{"formula": "BaAgBiSe₃", "sg": "No. 11", "xc": "HSE06+SOC", "intrinsic carrier concentration ni at T = 600 K [per cm³]": 6.7e+15, "intrinsic carrier concentration ni at T = 900 K [per cm³]": 3e+17}
{"formula": "Ag2InGaS4", "sg": "I-4", "xc": "r2SCAN+SOC", "remark": "The undoped crystal's own electrons and holes change the coefficient by 10 μV/K or more up to 10¹⁸ per cm³ at 900 K, and the second set's often at heavier doping and lower temperature too. Those values hang on the gap, and on giving electrons and holes the same relaxation time. r2SCAN usually makes a gap too narrow. HSE06 gives these bands a gap of 1.83 eV", "intrinsic carrier concentration ni at T = 600 K [per cm³]": 4.3e+14, "intrinsic carrier concentration ni at T = 900 K [per cm³]": 4.2e+16}
{"formula": "TiGeTe₆", "sg": "No. 12", "xc": "HSE06+SOC", "intrinsic carrier concentration ni at T = 300 K [per cm³]": 1.6e+15, "intrinsic carrier concentration ni at T = 600 K [per cm³]": 6.6e+17, "intrinsic carrier concentration ni at T = 900 K [per cm³]": 7.3e+18}
{"formula": "Ag₂PdSnF₈", "sg": "No. 2", "xc": "r2SCAN+SOC", "remark": "The undoped crystal's own electrons and holes change the coefficient by 10 μV/K or more up to 10¹⁸ per cm³ at 900 K, and the second set's often at heavier doping and lower temperature too. Those values hang on the gap, and on giving electrons and holes the same relaxation time. r2SCAN usually makes a gap too narrow. HSE06 gives these bands a gap of 2.94 eV; The holes are so heavy that they may hop rather than move in bands, which the calculation assumes", "intrinsic carrier concentration ni at T = 600 K [per cm³]": 5.4e+15, "intrinsic carrier concentration ni at T = 900 K [per cm³]": 5.7e+17}
{"formula": "GaAl2Sb3", "sg": "Cc", "xc": "HSE06+SOC", "intrinsic carrier concentration ni at T = 900 K [per cm³]": 1.9e+16}
{"formula": "1T-SnSe₂", "xc": "HSE06+SOC", "intrinsic carrier concentration ni at T = 600 K [per cm³]": 1.8e+15, "intrinsic carrier concentration ni at T = 900 K [per cm³]": 1.7e+17}
{"formula": "AuSbF6", "sg": "Fm-3m", "xc": "r2SCAN+SOC", "remark": "The undoped crystal's own electrons and holes change the coefficient by 10 μV/K or more up to 10²⁰ per cm³ at 600 K and up to 10²⁰ at 900 K, and the second set's often at heavier doping and lower temperature too. Those values, of which some even have their sign reversed, hang on the gap, and on giving electrons and holes the same relaxation time. r2SCAN usually makes a gap too narrow. HSE06 gives these bands a gap of 1.70 eV", "intrinsic carrier concentration ni at T = 300 K [per cm³]": 1.9e+16, "intrinsic carrier concentration ni at T = 600 K [per cm³]": 3.6e+18, "intrinsic carrier concentration ni at T = 900 K [per cm³]": 2.4e+19}
{"formula": "CdSnAsP", "sg": "No. 160", "xc": "HSE06+SOC", "intrinsic carrier concentration ni at T = 300 K [per cm³]": 4.9e+18, "intrinsic carrier concentration ni at T = 600 K [per cm³]": 1.6e+19, "intrinsic carrier concentration ni at T = 900 K [per cm³]": 3e+19}
{"formula": "GaAlTe₂", "sg": "No. 187", "xc": "HSE06+SOC", "intrinsic carrier concentration ni at T = 600 K [per cm³]": 1e+15, "intrinsic carrier concentration ni at T = 900 K [per cm³]": 6.6e+16}
{"formula": "In₄P₆N₁₂S", "sg": "No. 8", "xc": "r2SCAN+SOC", "remark": "The undoped crystal's own electrons and holes change the coefficient by 10 μV/K or more up to 10¹⁹ per cm³ at 900 K, and the second set's often at heavier doping and lower temperature too. Those values hang on the gap, and on giving electrons and holes the same relaxation time. r2SCAN usually makes a gap too narrow. HSE06 gives these bands a gap of 1.52 eV", "intrinsic carrier concentration ni at T = 600 K [per cm³]": 1.9e+16, "intrinsic carrier concentration ni at T = 900 K [per cm³]": 1e+18}
{"formula": "costibite CoSbS", "sg": "Pmn21", "xc": "r2SCAN+SOC", "remark": "The undoped crystal's own electrons and holes change the coefficient by 10 μV/K or more up to 10²⁰ per cm³ at 300 K, up to 10²⁰ at 600 K and up to 10²⁰ at 900 K, and the second set's often at heavier doping and lower temperature too. Those values, of which some even have their sign reversed, hang on the overlap, and on giving electrons and holes the same relaxation time. r2SCAN can close a real gap. HSE06 gives these bands a gap of 0.58 eV", "intrinsic carrier concentration ni at T = 300 K [per cm³]": 4.2e+19, "intrinsic carrier concentration ni at T = 600 K [per cm³]": 9.9e+19, "intrinsic carrier concentration ni at T = 900 K [per cm³]": 1.9e+20}
{"formula": "BaTiSe₃", "sg": "No. 194", "xc": "r2SCAN+SOC", "remark": "The undoped crystal's own electrons and holes change the coefficient by 10 μV/K or more up to 10²¹ per cm³ at 300 K, up to 10²¹ at 600 K and up to 10²¹ at 900 K, and the second set's often at heavier doping and lower temperature too. Those values, of which some even have their sign reversed, hang on the overlap, and on giving electrons and holes the same relaxation time. r2SCAN can close a real gap. HSE06 gives these bands no gap", "intrinsic carrier concentration ni at T = 300 K [per cm³]": 2.6e+20, "intrinsic carrier concentration ni at T = 600 K [per cm³]": 3.7e+20, "intrinsic carrier concentration ni at T = 900 K [per cm³]": 5.2e+20}
{"formula": "Ca₄In₂N", "sg": "No. 141", "xc": "r2SCAN+SOC", "remark": "The undoped crystal's own electrons and holes change the coefficient by 10 μV/K or more up to 10²⁰ per cm³ at 300 K, up to 10²¹ at 600 K and up to 10²¹ at 900 K, and the second set's often at heavier doping and lower temperature too. Those values hang on the overlap, and on giving electrons and holes the same relaxation time. r2SCAN can close a real gap. HSE06 gives these bands no gap", "intrinsic carrier concentration ni at T = 300 K [per cm³]": 2.2e+21, "intrinsic carrier concentration ni at T = 600 K [per cm³]": 2.2e+21, "intrinsic carrier concentration ni at T = 900 K [per cm³]": 2.3e+21}
{"formula": "Ba4AgSb3O12", "sg": "Im-3m", "xc": "HSE06+SOC", "intrinsic carrier concentration ni at T = 900 K [per cm³]": 3.4e+16}
{"formula": "SrAgScTe₃", "sg": "No. 11", "xc": "HSE06+SOC", "intrinsic carrier concentration ni at T = 600 K [per cm³]": 1.3e+16, "intrinsic carrier concentration ni at T = 900 K [per cm³]": 3.6e+17}
{"formula": "MgHgSn₂As₄", "sg": "No. 82", "xc": "HSE06+SOC", "intrinsic carrier concentration ni at T = 300 K [per cm³]": 5.3e+14, "intrinsic carrier concentration ni at T = 600 K [per cm³]": 9.9e+16, "intrinsic carrier concentration ni at T = 900 K [per cm³]": 7.9e+17}
{"formula": "LiBaSb", "sg": "No. 194", "xc": "HSE06+SOC", "intrinsic carrier concentration ni at T = 600 K [per cm³]": 1.8e+15, "intrinsic carrier concentration ni at T = 900 K [per cm³]": 1.1e+17}
{"formula": "stibnite (Sb₂S₃)", "xc": "HSE06+SOC", "intrinsic carrier concentration ni at T = 900 K [per cm³]": 2.6e+15}
{"formula": "TaMnFeGe", "sg": "No. 216", "xc": "HSE06+SOC", "intrinsic carrier concentration ni at T = 600 K [per cm³]": 3.7e+14, "intrinsic carrier concentration ni at T = 900 K [per cm³]": 4.1e+16}
{"formula": "AlSiP", "sg": "No. 156", "xc": "r2SCAN+SOC", "intrinsic carrier concentration ni at T = 600 K [per cm³]": 3.8e+14, "intrinsic carrier concentration ni at T = 900 K [per cm³]": 4.7e+16}
{"formula": "Cs₂In₃", "sg": "No. 139", "xc": "HSE06+SOC", "intrinsic carrier concentration ni at T = 300 K [per cm³]": 6.3e+17, "intrinsic carrier concentration ni at T = 600 K [per cm³]": 8.1e+18, "intrinsic carrier concentration ni at T = 900 K [per cm³]": 2.6e+19}
{"formula": "Cu₂SnTe₃", "sg": "No. 44", "xc": "r2SCAN+SOC", "remark": "The undoped crystal's own electrons and holes change the coefficient by 10 μV/K or more up to 10²⁰ per cm³ at 300 K, up to 10²⁰ at 600 K and up to 10²¹ at 900 K, and the second set's often at heavier doping and lower temperature too. Those values, of which some even have their sign reversed, hang on the overlap, and on giving electrons and holes the same relaxation time. r2SCAN can close a real gap. HSE06 gives these bands no gap", "intrinsic carrier concentration ni at T = 300 K [per cm³]": 1.1e+20, "intrinsic carrier concentration ni at T = 600 K [per cm³]": 1.4e+20, "intrinsic carrier concentration ni at T = 900 K [per cm³]": 1.9e+20}
{"formula": "TaPtAl", "sg": "F-43m", "xc": "HSE06+SOC", "intrinsic carrier concentration ni at T = 600 K [per cm³]": 1.9e+15, "intrinsic carrier concentration ni at T = 900 K [per cm³]": 1.4e+17}
{"formula": "La₂N₂S", "sg": "No. 15", "xc": "r2SCAN+SOC", "remark": "The undoped crystal's own electrons and holes change the coefficient by 10 μV/K or more up to 10¹⁹ per cm³ at 900 K, and the second set's often at heavier doping and lower temperature too. Those values hang on the gap, and on giving electrons and holes the same relaxation time. r2SCAN usually makes a gap too narrow. HSE06 gives these bands a gap of 1.26 eV", "intrinsic carrier concentration ni at T = 600 K [per cm³]": 6.4e+16, "intrinsic carrier concentration ni at T = 900 K [per cm³]": 2.2e+18}
{"formula": "NbIrGe", "sg": "No. 62", "xc": "r2SCAN+SOC", "remark": "The undoped crystal's own electrons and holes change the coefficient by 10 μV/K or more up to 10²¹ per cm³ at 300 K, up to 10²¹ at 600 K and up to 10²¹ at 900 K, and the second set's often at heavier doping and lower temperature too. Those values, of which some even have their sign reversed, hang on the overlap, and on giving electrons and holes the same relaxation time", "intrinsic carrier concentration ni at T = 300 K [per cm³]": 6e+20, "intrinsic carrier concentration ni at T = 600 K [per cm³]": 7.6e+20, "intrinsic carrier concentration ni at T = 900 K [per cm³]": 1e+21}
{"formula": "MgCuP", "sg": "No. 62", "xc": "HSE06+SOC", "intrinsic carrier concentration ni at T = 300 K [per cm³]": 1.1e+15, "intrinsic carrier concentration ni at T = 600 K [per cm³]": 3.5e+17, "intrinsic carrier concentration ni at T = 900 K [per cm³]": 3.2e+18}
{"formula": "BaAg₂GeSeS₃", "sg": "No. 1", "xc": "r2SCAN+SOC", "remark": "The undoped crystal's own electrons and holes change the coefficient by 10 μV/K or more up to 10¹⁸ per cm³ at 900 K, and the second set's often at heavier doping and lower temperature too. Those values hang on the gap, and on giving electrons and holes the same relaxation time. r2SCAN usually makes a gap too narrow. HSE06 gives these bands a gap of 1.46 eV", "intrinsic carrier concentration ni at T = 600 K [per cm³]": 3.8e+15, "intrinsic carrier concentration ni at T = 900 K [per cm³]": 1.5e+17}
{"formula": "Ca₃Te₂S", "sg": "No. 164", "xc": "HSE06+SOC", "intrinsic carrier concentration ni at T = 900 K [per cm³]": 4.6e+14}
{"formula": "SmAlGe", "sg": "No. 109", "xc": "r2SCAN+SOC", "remark": "The undoped crystal's own electrons and holes change the coefficient by 10 μV/K or more up to 10²⁰ per cm³ at 300 K, up to 10²⁰ at 600 K and up to 10²¹ at 900 K, and the second set's often at heavier doping and lower temperature too. Those values, of which some even have their sign reversed, hang on the overlap, and on giving electrons and holes the same relaxation time. r2SCAN can close a real gap. In the DFT code and without spin-orbit coupling, HSE06 gives these bands no gap", "intrinsic carrier concentration ni at T = 300 K [per cm³]": 4.5e+19, "intrinsic carrier concentration ni at T = 600 K [per cm³]": 1e+20, "intrinsic carrier concentration ni at T = 900 K [per cm³]": 2e+20}
{"formula": "Ba₄BiPO", "sg": "No. 107", "xc": "r2SCAN+SOC", "remark": "The undoped crystal's own electrons and holes change the coefficient by 10 μV/K or more up to 10¹⁸ per cm³ at 600 K and up to 10¹⁹ at 900 K, and the second set's often at heavier doping and lower temperature too. Those values hang on the gap, and on giving electrons and holes the same relaxation time. r2SCAN usually makes a gap too narrow. HSE06 gives these bands a gap of 0.69 eV", "intrinsic carrier concentration ni at T = 300 K [per cm³]": 2.8e+14, "intrinsic carrier concentration ni at T = 600 K [per cm³]": 1.3e+17, "intrinsic carrier concentration ni at T = 900 K [per cm³]": 1.6e+18}
{"formula": "Ag₂SnTeS₂", "sg": "No. 36", "xc": "r2SCAN+SOC", "remark": "The undoped crystal's own electrons and holes change the coefficient by 10 μV/K or more up to 10¹⁸ per cm³ at 600 K and up to 10¹⁹ at 900 K, and the second set's often at heavier doping and lower temperature too. Those values, of which some even have their sign reversed, hang on the gap, and on giving electrons and holes the same relaxation time. r2SCAN usually makes a gap too narrow. HSE06 gives these bands a gap of 1.06 eV", "intrinsic carrier concentration ni at T = 300 K [per cm³]": 2.1e+14, "intrinsic carrier concentration ni at T = 600 K [per cm³]": 1.2e+17, "intrinsic carrier concentration ni at T = 900 K [per cm³]": 1.5e+18}
{"formula": "cubic vacancy-ordered double perovskite Rb₂SnI₆", "xc": "r2SCAN+SOC", "remark": "The undoped crystal's own electrons and holes change the coefficient by 10 μV/K or more up to 10¹⁹ per cm³ at 300 K, up to 10²⁰ at 600 K and up to 10²⁰ at 900 K, and the second set's often at heavier doping and lower temperature too. Those values, of which some even have their sign reversed, hang on the gap, and on giving electrons and holes the same relaxation time. r2SCAN usually makes a gap too narrow. HSE06 gives these bands a gap of 0.56 eV", "intrinsic carrier concentration ni at T = 300 K [per cm³]": 7.8e+17, "intrinsic carrier concentration ni at T = 600 K [per cm³]": 8.8e+18, "intrinsic carrier concentration ni at T = 900 K [per cm³]": 2.7e+19}